Computed values

gas-phase dissociative electron attachment e⁻ + VCl3(OtBu) → VCl2(OtBu)⁻ + Cl / r²SCAN-D4//ωB97X-D3(BJ) (remark: not checked against measurements) / thermochemical threshold at 0 K 1.76 eV
gas-phase ion-pair formation e⁻ + NbF5(NHMe2) → NbF5⁻ + HNMe2⁺ + e⁻ / PBE0-D3(BJ)//ωB97X-D3(BJ) (remark: not checked against measurements) / thermochemical threshold at 0 K 7.54 eV
gas-phase ion-pair formation e⁻ + SeCl(SMe) → SeCl⁻ + SMe⁺ (rearranged) + e⁻ / B2GP-PLYP-D3(BJ)//ωB97X-D3(BJ) (remark: not checked against measurements) / thermochemical threshold at 0 K 7.94 eV
gas-phase dissociative electron attachment e⁻ + ScCp2(SiH3) → ScCp(SiH3) + Cp⁻ / ωB97M-V//ωB97X-D3(BJ) (remark: not checked against measurements) / thermochemical threshold at 0 K 2.60 eV
gas-phase dissociative ionization e⁻ + Hf(NH2)3(NMe2) → Hf(NH2)3 + NMe2⁺ (rearranged) + 2 e⁻ / PBE0-D3(BJ)//ωB97X-D3(BJ) (remark: not checked against measurements) / thermochemical threshold at 0 K 9.76 eV
gas-phase ion-pair formation e⁻ + SiBr(NMe2)3 → SiBr(NMe2)2⁻ + NMe2⁺ (rearranged) + e⁻ / ωB97M-V//ωB97X-D3(BJ) (remark: not checked against measurements) / thermochemical threshold at 0 K 8.10 eV
gas-phase dissociative electron attachment e⁻ + AlMe2(acac) → AlMe2⁻ + acac, acac: acetylacetonato / CCSD(T)//ωB97X-D3(BJ) (remark: not checked against measurements) / thermochemical threshold at 0 K 4.96 eV
gas-phase dissociative ionization e⁻ + BMe3(PMe3) → BMe2(PMe3) + CH3⁺ + 2 e⁻ / B2GP-PLYP-D3(BJ)//ωB97X-D3(BJ) (remark: not checked against measurements) / thermochemical threshold at 0 K 13.33 eV
gas-phase e⁻ + TiCl<sub>4</sub>(tetrahydrofuran) → TiCl<sub>3</sub>(tetrahydrofuran)⁺ + Cl + 2 e⁻, thf: tetrahydrofuran / ωB97M-V//ωB97X-D3(BJ) (remark: not checked against measurements) / thermochemical threshold at 0 K 10.08 eV
the gas-phase ion-pair formation e⁻ + AsH2(NMe2) → AsH2⁻ + NMe2⁺ (rearranged) + e⁻ / B2GP-PLYP-D3(BJ)//ωB97X-D3(BJ) (remark: not checked against measurements) / thermochemical threshold at 0 K 6.89 eV
the gas-phase dissociative electron attachment e⁻ + AlMe3(thf) → AlMe3⁻ + THF, thf: tetrahydrofuran / CCSD(T)//ωB97X-D3(BJ) (remark: not checked against measurements) / thermochemical threshold at 0 K 1.04 eV
gas-phase dissociative ionization e⁻ + AlMe(NMe2)2 → AlMe(NMe2) + NMe2⁺ (rearranged) + 2 e⁻ / PBE0-D3(BJ)//ωB97X-D3(BJ) (remark: not checked against measurements) / thermochemical threshold at 0 K 9.58 eV
gas-phase dissociative electron attachment e⁻ + TePhCl → TeCl⁻ + Ph / PBE0-D3(BJ)//ωB97X-D3(BJ) (remark: not checked against measurements) / thermochemical threshold at 0 K 0.41 eV
gas-phase dissociative ionization e⁻ + As(NH2)(NHtBu)2 → As(NH2)(NHtBu)⁺ + NHtBu + 2 e⁻ / ωB97M-V//ωB97X-D3(BJ) (remark: not checked against measurements) / thermochemical threshold at 0 K 8.66 eV
the gas-phase ion-pair formation e⁻ + Mg(NEtMe)2 → Mg(NEtMe)⁻ + NEtMe⁺ (rearranged) + e⁻ / B2GP-PLYP-D3(BJ)//ωB97X-D3(BJ) (remark: not checked against measurements) / thermochemical threshold at 0 K 7.11 eV
the gas-phase ion-pair formation e⁻ + GaH(NMe2)2 → GaH(NMe2)⁻ + NMe2⁺ (rearranged) + e⁻ / PBE0-D3(BJ)//ωB97X-D3(BJ) (remark: not checked against measurements) / thermochemical threshold at 0 K 7.67 eV
gas-phase ion-pair dissociation e⁻ + TeCl(NiPr<sub>2</sub>) → Te(NiPr<sub>2</sub>)⁺ + Cl⁻ + e⁻ / r²SCAN-D4//ωB97X-D3(BJ) (remark: not checked against measurements; a ground state's spin is unsure) / thermochemical threshold at 0 K 6.20 eV
gas-phase dissociative electron attachment e⁻ + Hf(vinyl)(NMe2)3 → Hf(NMe2)3⁻ + C2H3 / ωB97M-V//ωB97X-D3(BJ) (remark: not checked against measurements) / thermochemical threshold at 0 K 3.85 eV
gas-phase dissociative electron attachment e⁻ + Hf(vinyl)(NMe2)3 → Hf(vinyl)(NMe2)2⁻ + NMe2 / r²SCAN-D4//ωB97X-D3(BJ) (remark: not checked against measurements) / thermochemical threshold at 0 K 3.82 eV
gas-phase ion-pair formation e⁻ + SeMe(OtBu) → SeMe⁻ + OtBu⁺ (rearranged) + e⁻ / PBE0-D3(BJ)//ωB97X-D3(BJ) (remark: not checked against measurements) / thermochemical threshold at 0 K 6.46 eV
gas-phase DEA channel Cr(OAc)<sub>3</sub> + e⁻ → Cr(OAc)<sub>2</sub> + OAc⁻ / PBE0-D3(BJ)//ωB97X-D3(BJ) (remark: not checked against measurements) / thermochemical threshold at 0 K 0.34 eV
gas-phase dissociative electron attachment e⁻ + MoCl3(NCMe)2 → MoCl2(NCMe)2⁻ (rearranged) + Cl, NCMe: acetonitrile / ωB97M-V//ωB97X-D3(BJ) (remark: not checked against measurements) / thermochemical threshold at 0 K 1.76 eV
gas-phase ion-pair formation e⁻ + Y(OH)(OEt)2 → Y(OEt)2⁺ + OH⁻ + e⁻ / PBE0-D3(BJ)//ωB97X-D3(BJ) (remark: not checked against measurements) / thermochemical threshold at 0 K 8.85 eV
gas-phase ion-pair formation e⁻ + Ti(NMe2)(OH) → Ti(OH)⁻ + NMe2⁺ (rearranged) + e⁻ / B2GP-PLYP-D3(BJ)//ωB97X-D3(BJ) (remark: not checked against measurements) / thermochemical threshold at 0 K 8.69 eV